DFT results

Q: What does r²SCAN give for interstitial H in the near-interface region of the Al₂O₃/Al₀.₂₅Ga₀.₇₅N(0001) system (4.6 Å into the Al0.25Ga0.75N from interface 1, the Ga face, (0001), of Al0.25Ga0.75N against Al2O3, bonded to 1 N at charge +1, bonded to 1 Al + 2 Ga at charge -1) (remark: one site in one model; the H stays a proton, with its electrons on the stack's own atoms; its depth differs with its charge; the same calculation in HSE06 missed its lab check)?
A: The defect effective U parameter centered on charge state 0 is -1.56 eV.

Task: estimate the r²SCAN result for an In atom (bonded to 6 O; 3.56 Å from the defect) at an O vacancy holding one H (charge +1; as H on metal; the missing O was bonded to 2 In, 1 Ga and 1 Zn; nearest metals Zn at 2.0 Å, In at 2.1 Å, Ga at 2.3 Å, In at 2.5 Å and Zn at 3.2 Å) in amorphous multicomponent oxide with In, Ga and Zn cations in a mole ratio of 3:1:2 (remark: such values missed their lab check, which had only other elements; a learned potential made the glass).
Answer: ¹¹⁵In NQCC (C_Q) -112 MHz and asymmetry parameter η of the electric field gradient tensor 0.21

Task: estimate the transition-state theory with Eckart tunneling on ωB97M-V//ωB97X-D3(BJ) result for gas-phase ligand exchange between WF₆ and Zn(C₂H₅)₂ to form W(C₂H₅)F₅ and Zn(C₂H₅)F (remark: not checked against measurements).
Answer: log₁₀[k∞(100 °C)/(cm³ molec⁻¹ s⁻¹)] -23.5, log₁₀[k∞(200 °C)/(cm³ molec⁻¹ s⁻¹)] -21.7, log₁₀[k∞(300 °C)/(cm³ molec⁻¹ s⁻¹)] -20.5 and log₁₀[k∞(400 °C)/(cm³ molec⁻¹ s⁻¹)] -19.7

Task: estimate the ωB97M-V//ωB97X-D3(BJ) result for gas-phase elimination of the OH⁻ anion from SnO(OH)₂⁻ to leave SnO(OH) (remark: not checked against measurements).
Answer: energy change on dissociation at 0 K 3.34 eV

Q: What does PBE0-D3(BJ) on r2SCAN+rVV10 geometries give for the reaction Si-C + HF → Si-F + H-C of one molecule with one Si-C bond in SiBCN glass (H atomic fraction 8%, model stoichiometry Si₂₈B₂₄N₅₄C₈H₁₀) (attack at Si with 2 N and 2 C nearest neighbors, breaking a typical 2.01 Å bond to C, which has 4 Si neighbors and bond angles of 91°, 115° and 117° with that bond) (remark: the same calculation in r2SCAN+rVV10 missed its lab check on reaction energies; the glass is a bond-switching model; this glass's gap and easiest reactions may be those of defects; the molecule splits at another bond first)?
A: The reaction energy ΔE referenced to the isolated molecule and the bare glass, negative if favorable is 0.46 eV.

Task: estimate the HSE06 result for nitrogen incorporated in place of oxygen in an amorphous Ga-Zn-O network (Ga-to-Zn ratio of 1 to 1) (site: O, original coordination: 2 Ga (1.84, 1.86 Å) + 1 Zn (1.94 Å), Fermi level: CBM, reference states: ½N₂ and ½O₂) (remark: a learned potential made the glass; not checked against measurements, and a related check on crystals missed; a single hole may be bound too weakly; one site in one model).
Answer: defect formation energy, q = 0 4.53 eV

Q: What does PBEsol + Landauer transport give for the Mo/Mo₂O₅/Mo sandwich with bcc (110) leads and ~7 Å of melt-quenched Mo₂O₅ (best of 3 small samples by total energy, bottom/middle/top order, close-packed rows ∥ close-packed rows) (remark: the same calculation in r2SCAN missed its lab check on sharp joins of pure metals; a learned potential made the glass; the film has reacted with the leads; its magnetic state is unsure)?
A: The spin-up resistance-area product is 10.7 fΩ m² and the spin-down RA product is 10.0 fΩ m².

Task: estimate the r2SCAN+rVV10 result for one Kr atom in amorphous SiOCN with 11% H (modelled as Si40O40N18C10H14) (at one cell's bottleneck, in a ring of 8 Si, 1 C, 2 N and 5 O atoms, centred 2.12 Å from the nearest atom of the undisturbed glass, closest contact Kr to H 2.40 Å, at the transition state) (remark: the glass is a bond-switching model).
Answer: QTAIM charge of Kr 0.01 e, maximum displacement d_max of any glass atom 0.32 Å and glass strain energy 0.27 eV

Task: estimate the r2SCAN on r2SCAN+rVV10 geometries result for an Al atom (in CH3Al; bonded to C, and to O and 2 Ru of the surface) of reacted AlHMe2 (split into CH4Al (on O and Ru) and CH3 (on Ru)) on (0001) face of ruthenium with 25% of its hcp hollows filled by oxygen in a 2×2 superstructure (surface coverage 0.99 nm⁻²) (remark: other products may be lower).
Answer: ground-state partial charge on Al from Bader analysis 2.18 e, Bader charge of Al with the core hole (hole charge included) 1.60 e and Bader electron gain ΔN of the adsorbate in response to core ionization (overestimates the transferred charge) 1.41

Q: What does r2SCAN+rVV10 give for a supported Au_2 cluster on bare c-TaN(100) with a distorted substrate (most stable structure located, not reacted with the substrate) (remark: this method missed its lab check; the slab's magnetism may be an artefact; a cluster changed between flat and heaped in this method; the heaped form may be barely stable, or a saddle; a soft, vacancy-free slab, unlike the real crystal)?
A: The per-atom dissociation energy of the supported cluster into isolated adatoms is 0.12 eV, the reaction energy for cluster(N) → cluster(N−1) + isolated adatom, all adsorbed is 0.24 eV, the formation energy per atom relative to the bulk metal is 0.43 eV and the mean adsorption energy per atom relative to free atoms (positive = exothermic) is 3.39 eV.

Task: estimate the optB88-vdW//rev-vdW-DF2 result for the elementary step CH₃OH* + Cl* → CH₃O* + HCl* on Mo(110) (remark: not checked against measurements).
Answer: ΔE_rxn (species adsorbed separately) 0.88 eV

Q: What does r2SCAN+rVV10 give for hexafluoroacetylacetone (enol) adsorbed on a free sheet of graphene (coverage 0.77 per nm², intact)?
A: The Bader charge on the adsorbate (net, positive for electron loss) is -0.05 e and the ΔΦ_ads is 0.16 eV.

Q: What does PBEsol ΔSCF on HSE06 geometries give for an O atom (bonded to 1 H at 0.97 Å and 2 Ga at 1.95 Å; bonded to the added H; 4.1 Å into the amorphous InGaZnO4 from the interface) at N on O's site with added H (charge +4; spin moment 2 μB; 2.6 Å into the amorphous InGaZnO4 from the interface) in a stack of a-SiO₂-coated a-InGaZnO₄ (model structure 2) (remark: atoms' shifts narrowly missed their lab check; one small model of the interface; includes a wider rearrangement of the stack)?
A: The initial-state term of the O 1s XPS chemical shift, measured from the mean peak position within the amorphous InGaZnO₄ layer of the model without the defect is 2.33 eV and the final-state shift ΔEFS(O 1s) vs. the mean line inside a-InGaZnO₄ without the defect is 0.71 eV.

Task: estimate the PBEsol (partly with r2SCAN force constants) + T-matrix and Boltzmann transport result for K_In in bixbyite In₂O₃ (In site with S₆ symmetry, charge state -2, free-carrier scattering neglected, defect concentration 1 × 10²⁰ cm⁻³) (remark: the same calculation in r2SCAN missed its lab check on dopants that give free carriers; the defect's scattering is probably a little low; rough, as an atom is too loosely held to be harmonic).
Answer: κph at room temperature for a 20 nm phonon-boundary scattering length 3.33 W m-1 K-1, κph at room temperature for a 100 nm phonon-boundary scattering length 5.40 W m-1 K-1 and κph at room temperature for a 1000 nm phonon-boundary scattering length 8.96 W m-1 K-1

Task: estimate the RPBE result for Ru/Ir(111) (single adatom) (non-reacted adsorption configuration) (remark: the same calculation in r2SCAN+rVV10 missed its lab check).
Answer: E_bind vs. free atom (> 0 if bound) 4.30 eV

Q: What does HSE06 on r2SCAN geometries give for a Zn atom (bonded to 4 O; 2.16 Å from the defect) at an O vacancy holding one H (charge +1; as H on metal; the missing O was bonded to 2 In, 1 Ga and 1 Zn; nearest metals In at 2.1 Å, Zn at 2.2 Å, In at 2.2 Å, Ga at 2.4 Å and In at 3.6 Å) in amorphous multicomponent oxide with In, Ga and Zn cations in a mole ratio of 10:1:1 (remark: such values missed their lab check; a learned potential made the glass)?
A: The ⁶⁷Zn C_Q is 33.1 MHz.

Q: What does PBEsol ΔSCF on r2SCAN+rVV10 geometries give for a Cl atom (in Cl3Sn; bonded to Sn, and to Al of the surface; one of 3 alike) of reacted SnCl4 (split into Cl3Sn (on Al and O) and Cl (on Al)) on clean α-Al₂O₃(0001) (surface coverage 0.73 nm⁻²) (remark: its lab check passed, but had no case like this; other products may be lower; less sure, as electrons probably drifted into a level that the hole pulls down)?
A: The Cl 2p3/2 core-level binding energy (CLBE, from the surface's pre-adsorption vacuum level, aligned to one measured peak) is 205.65 eV.

Q: What does r2SCAN+rVV10 with PBEsol's Born charges and ε∞ give for (Y, Li) co-doped anatase TiO₂ (2 Y_Ti + 2 Li_i in 8 f.u.) (lowest-energy config. found, stress = 0, SG P1̄, ideal anatase axes, a ≤ b, single domain, const. strain, T = 0 K) (remark: this method missed its lab check; the anatase cell is partly reconstructed)?
A: The Tr(ε_static)/3 is 34.1, the static κ along the a axis is 44.4, the b-axis static k value is 31.2 and the static permittivity parallel to the c axis is 26.6.

Q: What does transition-state theory on optB88-vdW//r2SCAN+rVV10 give for the reaction O-H* + HfCl4 → O-HfCl3* + HCl at a full inhibitor layer of 1,3-diisopropylimidazol-2-ylidene (bound by IiPr + H* → C9H17N2*; 0.7 per nm²) on amorphous SiO2 with 4.1 OH per nm² (1.45 nm² cell, gas at 10 Pa) (remark: not checked against measurements; one patch of a glass that a learned potential made; the slab has a lower form; with estimated vibrations)?
A: The base-10 logarithm of the per-site net rate in s⁻¹ at 150 °C, assuming no competing reactions is 0.3, the base-10 logarithm of the per-site net rate in s⁻¹ at 250 °C, assuming no competing reactions is 2.7 and the base-10 logarithm of the per-site net rate in s⁻¹ at 350 °C, assuming no competing reactions is 3.9.

Q: What does r2SCAN + SOC give for Nb5Se4 [I4/m] (r2SCAN structure)?
A: The ρλ along the a axis at constant λ is 27.2 ×10⁻¹⁶ Ω m², the ρλ along the c axis at constant λ is 14.9 ×10⁻¹⁶ Ω m² and the ρλ product (constant mean free path, from the direction-averaged conductivity) is 21.3 ×10⁻¹⁶ Ω m².

Q: What does transition-state theory on PBE0-D3(BJ) give for the gas-phase reaction SbMe3 + HF → SbMe2F + CH4 (remark: not checked against measurements; the barrier from the reactants' complex may be much higher)?
A: The log10(k′/s⁻¹), with k′ the pseudo-first-order rate constant at 100 Pa co-reactant and 200 °C is -10.1, the log10(k′/s⁻¹), with k′ the pseudo-first-order rate constant at 100 Pa co-reactant and 300 °C is -7.8 and the log10(k′/s⁻¹), with k′ the pseudo-first-order rate constant at 100 Pa co-reactant and 400 °C is -6.1.

Q: What does r²SCAN give for He interstitial at the (112) CTB in cubic W [No. 229]?
A: The helium Bader net charge at the most energetically favourable site within the fault is -0.18 e, the d_min(He–X) at the minimum-energy site in the fault, X = any neighbouring atom is 1.777 Å, the Q_Bader(He), far from the fault is -0.22 e, the nearest-neighbor distance of He far from the fault is 1.914 Å and the relaxation volume far from the fault is 5.4 Å^3.

Q: What does r2SCAN with semicore states give for an O atom (bonded to 2 Ga and 1 Zn at 1.81 to 1.96 Å) in low-density non-crystalline InGaZnO₄ (mass density 5.24 g/cm³) (defect-free quenched configuration #6) (remark: such values missed their lab check; a learned potential made the glass)?
A: The C_Q(¹⁷O) is 5.50 MHz.

Task: estimate the scalar-relativistic Hartree-Fock result for an isolated O⁰–Ga⁰ atom pair (lowest electronic state found, head-on collision, vs. center-of-mass energy) (remark: not checked against measurements).
Answer: classical turning point at 1 eV 1.406 Å, classical turning point at 3 eV 1.333 Å, classical turning point at 10 eV 1.198 Å, classical turning point at 30 eV 1.027 Å, classical turning point at 100 eV 0.796 Å and classical turning point at 300 eV 0.580 Å

Task: estimate the LAK on r2SCAN geometries result for an O atom (bonded to 1 In, 1 Ga and 2 Zn; 2.81 Å from the defect) at interstitial H (charge -1; as a hydroxyl; nearest metals In at 2.6 Å, Zn at 2.6 Å, In at 2.6 Å, In at 2.6 Å and Zn at 2.7 Å) in amorphous multicomponent oxide with In, Ga and Zn cations in a mole ratio of 2:1:1 (remark: such values missed their lab check; a learned potential made the glass; it may ionize in a larger cell; metals trap two of the electrons, and in HSE06 such forms are almost never as stable as charge +1).
Answer: C_Q(¹⁷O) 1.93 MHz

Q: What does ωB97M-V/C-PCM//B3LYP-D4 give for HBr-induced splitting of InCl₂(H₂O)-AsH₂ (InAs model cluster) at its In–As bond under aqueous conditions (3 additional explicit water molecules, 1 M preassociated etchant, incoming ligand binds to the metal first) (remark: this method missed its lab check; the change with temperature is unreliable; the metal has fewer neighbors than in many solids, so may react far more easily than its film; the metal may hold too few waters; ωB97M-V's barriers on metals are below measured ones)?
A: The common logarithm of the transition-state theory (TST) rate per bond per second with 1 molar pre-associated etchant at 80 °C is 4.5.

Q: What does scalar-relativistic Hartree-Fock give for an isolated Re⁰–Au⁰ atom pair (most stable electronic state found, E = 0 for the dissociated atoms) (remark: not checked against measurements; lacks spin-orbit coupling, which matters here)?
A: The pair interaction energy at an interatomic distance of 1.8 Å is 10.76 eV, the pair interaction energy at an interatomic distance of 2 Å is 3.928 eV, the pair interaction energy at an interatomic distance of 2.2 Å is 0.865 eV and the pair interaction energy at an interatomic distance of 2.4 Å is -0.437 eV.

Task: estimate the PBEsol + Boltzmann transport with a constant mean free path result for triclinic RhBi₂ (r2SCAN-relaxed structure, a < b < c) (remark: the same calculation in r2SCAN missed its lab check; without dispersion, so weakly bound layers or chains may lie too far apart; a component's sign depends on the scattering that is assumed).
Answer: direction-averaged ordinary low-field Hall coefficient RH at 295 K (negative for electrons) 8.87 ×10⁻¹⁰ m³/C

Task: estimate the r2SCAN ΔSCF on r2SCAN+rVV10 geometries result for an I atom (bonded to Hf, and to Al and 2 Ru of the surface; one of 2 alike) of intact adsorbed HfI4 on pristine RuAl(110) (surface coverage 1.00 nm⁻²) (remark: not checked against measurements; partly dissociated, with a bond stretched by over 18%).
Answer: I 3d5/2 core-level shift (CLS) from I bound to Hf in gas-phase HfI₄ after conversion to the vacuum scale by adding the adsorbate-free surface's work function -1.68 eV, initial-state contribution to the I 3d5/2 core-level shift relative to I bonded to Hf in gas-phase HfI₄, with the work function of the adsorbate-free surface added 0.79 eV and core-hole screening part of the I 3d5/2 CLS relative to I bonded to Hf in an isolated HfI₄ molecule, with the pre-adsorption surface work function added to the binding energy -2.47 eV

Q: What does rev-vdW-DF2 on r2SCAN+rVV10 geometries give for the reaction Si-CH3 + H2 → Si-H + CH4 of one molecule with one Si-CH3 bond in hydrogenated amorphous silicon carbide (SiC:H) with 42% H (modelled as Si40C44H60) (at one 1.89 Å bond picked for a low transition state, with the attacked Si bonded to 3 C and 1 Si, and the leaving C to 3 H and 1 Si at angles of 107°, 107° and 119° to the bond) (remark: the same calculation in r2SCAN+rVV10 missed its lab check on reaction energies; the glass is a bond-switching model)?
A: The overall reaction energy from the separated molecule and glass to the reacted glass and gaseous by-product (negative if exothermic) is -0.38 eV.

Q: What does r2SCAN-D4/SMD//B3LYP-D4 with 12 explicit outer waters give for the displacement of H₂O from [VF₄(H₂O)₂]⁻ by F⁻ to form [VF₅(H₂O)]²⁻ in water (remark: the same calculation in ωB97M-V/SMD missed its lab check; the method's mean absolute error on like measurements is 1.9 log units)?
A: The base-10 logarithm of the binding constant K at 25 °C is 1.6.

Task: estimate the DD-PBE0 on r2SCAN+rVV10 cells result for amorphous Zr2Al2O7 (remark: a learned potential made the glass).
Answer: calculated tail-to-tail band gap 6.26 eV